LAK on r²SCAN geometries predicts that a Ga atom (neighbours O at 1.84, 1.86, 1.86 and 1.86 Å; nearest metal Ga at 2.75 Å; 4.21 Å from the defect) at an O vacancy with one H 2.3 Å away (charge 0; as H on metal; the missing O was bonded to 3 Ga; the metals nearest to the vacant site are Ga at 1.6 Å, Ga at 1.7 Å, Ga at 1.9 Å, Zn at 3.2 Å and Ga at 3.3 Å) in non-crystalline Ga-Zn oxide of metal composition Ga:Zn = 5:1 (remark: not checked against measurements; a learned potential made the glass; the isotropic part lacks core polarization; this form is never the stable one in HSE06) has an isotropic ⁶⁹Ga hyperfine interaction A_iso of 63.4 MHz, a smallest-magnitude principal component of the ⁶⁹Ga HFC tensor of 61.1 MHz, an intermediate-magnitude ⁶⁹Ga A-tensor principal component of 61.2 MHz and a ⁶⁹Ga hyperfine principal value (largest in magnitude) of 67.7 MHz.
DFT (r2SCAN) gives a Ga atom (neighbours O at 1.81, 1.82, 1.85 and 1.86 Å; nearest metal Ga at 3.08 Å; 3.98 Å from the defect) at an O vacancy holding one H (charge 0; as H on metal; the missing O was bonded to 1 Ga and 2 Zn; nearest metals Zn at 1.6 Å, Zn at 1.8 Å, Ga at 2.2 Å, Zn at 3.3 Å and Ga at 3.3 Å) in amorphous InGaZnO4 of low density (5.53 g/cm³) (remark: not checked against measurements; a learned potential made the glass; this method's Ga and In couplings were 30 to 70% too small in two measured radicals; the isotropic part lacks core polarization; this form is never the stable one in HSE06) an isotropic ⁶⁹Ga hyperfine interaction A_iso of 91.2 MHz, a smallest-magnitude principal component of the ⁶⁹Ga HFC tensor of 87.7 MHz, an intermediate-magnitude ⁶⁹Ga A-tensor principal component of 87.9 MHz and a ⁶⁹Ga hyperfine principal value (largest in magnitude) of 97.9 MHz.